DFT (PBE) run on Ti₂Pb₂P₃F₃ (space group Pmmm), -4.5% biaxial strain parallel to (001) finished: density of states within about 0.2 eV of the Fermi energy = 0.321 states/eV per atom
HSE06@PBE run on B-Nb₂O₅, +2% uniaxial deformation along [010] finished: calculated E_g = 4.49 eV; vs lab value: unstrained Nb2O5 (amorphous): band gap = 3.4 eV